Within r²SCANh, AgMg23Cd7GaO32 (Cm, #8) is found to have a ΔEf of -2.40 eV per atom.
La5RhSn4 (Cmcm, #63) was studied in r2SCAN, where its ΔEf equals -0.86 eV per atom.
Ta4GeC3 (R-3m) was studied in r2SCAN, where its ΔEf equals -0.55 eV per atom.
TiTaGeSi3 (C2, #5) was studied in r2SCAN, where its ΔEf equals -0.43 eV per atom.